{"formula": "rhombohedral ordered Mg₀.₆Hg₀.₄Se₀.₂Te₀.₈", "sg": "R3m", "case": "+2% biaxial strain parallel to (0001)", "xc": "r2SCAN", "volume per atom [Å³/atom]": 34}
{"formula": "tetragonal CSe₂", "sg": "P4₂/mnm", "xc": "HSE06+D3", "D_calc [g/cm³]": 2.639, "average nearest-neighbor distance [Å]": 1.686, "a-axis length [Å]": 5.798, "mean first-shell distance at the Se site [Å]": 1.686}